First-principles data

r²SCAN predicts that the (100) surface of PtNiSi2 (space group Pmn21) (7.0 Å film) has a DOS near EF (about ±0.2 eV) of 0.404 states/eV per atom.
LDA gives rhombohedral K4CdAsP (space group R3m, No. 160) an electron effective mass of 0.23 mₑ.
PBEsol gives V substituting for Ta in TaNbN2 (space group P-6m2) (11.1% V) a DOS near EF (about ±0.4 eV) of 0.207 states/eV per atom.
r²SCAN predicts that the (110) cubic ScTaFe2 surface (space group Fm-3m, No. 225) (4.3 Å film) (remark: doubtful: it includes the strain energy of another functional's geometry) has a surface energy of 2.31 J/m2.